Computed values

Within r2SCAN, Sc<sub>2</sub>Al<sub>3</sub> (#43) is found to have a PDOS(E<sub>F</sub>) of scandium 3d orbitals per eV per atom of Sc of 1.19 and a PDOS(E<sub>F</sub>) of aluminum 3p orbitals per eV per atom of Al of 0.28.
Y<sub>2</sub>Ir<sub>2</sub>Al (#15) was studied in r2SCAN, where its PDOS(E<sub>F</sub>) of yttrium 4d orbitals per eV per atom of Y equals 0.58, its PDOS(E<sub>F</sub>) of iridium 5d orbitals per eV per atom of Ir equals 0.44 and its PDOS(E<sub>F</sub>) of aluminum 3p orbitals per eV per atom of Al equals 0.52.
Within r2SCAN, TiNb3In (C2/m) is found to have a PDOS(E<sub>F</sub>) of titanium 3d orbitals per eV per atom of Ti of 0.84, a PDOS(E<sub>F</sub>) of niobium 4d orbitals per eV per atom of Nb of 0.86, a PDOS(E<sub>F</sub>) of indium 5s orbitals per eV per atom of In of 0.032 and a PDOS(E<sub>F</sub>) of indium 5p orbitals per eV per atom of In of 0.22.
Within r2SCAN, Ca<sub>2</sub>Cu<sub>2</sub>Sn (#15) is found to have a PDOS(E<sub>F</sub>) of calcium 3d orbitals per eV per atom of Ca of 0.27, a PDOS(E<sub>F</sub>) of copper 3d orbitals per eV per atom of Cu of 0.036, a PDOS(E<sub>F</sub>) of tin 5s orbitals per eV per atom of Sn of 0.017 and a PDOS(E<sub>F</sub>) of tin 5p orbitals per eV per atom of Sn of 0.17.